First-principles data

compound	symmetry	case	theory	remark	result
Al6HfTi4Zr3	#44	-	TM	doubtful: it includes the strain energy of another functional's geometry	E_mix (ref. Hf2Ti2Al3 and Zr2Ti2Al3, both P6/mmm) 0.580 meV/atom
SrIn2I4	C2/m	-	DFT (PBEsol)	-	S-wave velocity of the polycrystalline material 1.065 km/s; θD^el 102.5 K
AgCuLa2	#123	(110) facet, film thickness 13.1 Å	WC	-	calculated band gap 0.00 eV
Al2CoMnRh2Ti2	#115	iron at the cobalt position, 1 out of 4	DFT (r2SCAN)	-	cell length a 4.200 Å; unit cell dimension c 5.946 Å; mean distance between the dopant and its 8 nearest neighbours 2.576 Å; relative change in volume per atom 0.025 %
CuHf2Si4	#63	(001) facet, film thickness 7.3 Å	DFT (PBEsol)	-	calculated band gap 0.00 eV
Al2FeLiO6	#12	-	HISS	not the ground state	calculated band gap 3.22 eV
BaSrCaFeO6	F-43m	K substituting for Ca, 1 in 4	DFT (r2SCAN)	-	spin polarization ratio near the Fermi energy -49.99 %; max. atomic spin moment ms 2.467 Bohr magnetons
Pt4Sn	#74	-	hybrid DFT (HSE06)	-	DOS within ~0.2 eV of EF 0.464 states/eV per atom
Cr4GeSe8	R-3m	Pb substituting for Cr (site 2 of 2), 1 in 8	WC	-	DOS within ~0.4 eV of EF 0.532 states/eV per atom; spin polarization ratio near the Fermi energy 58.29 %; cell spin magnetic moment 18.23 Bohr magnetons; max. atomic spin moment ms 3.052 Bohr magnetons
Al3AsGa2P4	#44	neutral arsenic-on-aluminum antisite (site 2 of 3), supercell size: 30 atoms	MS-B86bl	-	calculated largest gap near EF 0.666 eV
BaSr3Pd	Cmc21	-	hybrid DFT (HSE06)	doubtful: it includes the strain energy of another functional's geometry	formation energy per atom -0.32 eV atom⁻¹
SrPt2Ge	P63/mmc	(11-20) surface, 10.8 Å film	DFT (r2SCAN)	-	WF 3.81 eV
cesium dibromoiodide (CsIBr2)	#166	(11-20) facet, film thickness 12.8 Å	vdW-DF3-opt1	-	ionization energy 5.91 eV
Cd2In2Li2SeTe5	#1	-	hybrid DFT (HSE06)	-	volumetric mass density 5.029 g/cc; nearest-neighbor distance averaged over all atoms 2.688 Å; cell length a 7.804 Å; cell parameter along the b axis 7.808 Å; unit cell dimension c 7.846 Å; average distance from Se to its 4 nearest neighbors 2.561 Å
Bi2Sb2SeTe5	#12	-	r²SCAN+D3(BJ)	-	cell length a 7.435 Å; cell parameter along the b axis 4.290 Å; unit cell dimension c 20.76 Å
C6Hf3Nb2Ta	#12	(010) facet, film thickness 9.6 Å	HSE12s	-	DOS within ~0.2 eV of EF 0.292 states/eV per atom